LDA gives SrCaCd₂ (Fm-3m) (remark: doubtful: it includes the strain energy of another functional's geometry) a mixing energy relative to SrCd and CaCd in the Pm-3m structure of 11.59 meV per atom.